DFT results

## one Ga atom on a suspended graphene membrane with two adjacent carbon atoms missing
RPBE on r2SCAN+rVV10 geometries results
remark: not checked against measurements; a trap on the path costs more to leave; leaving the opening costs more
cross-layer diffusion barrier starting at the landing site: 0.64 eV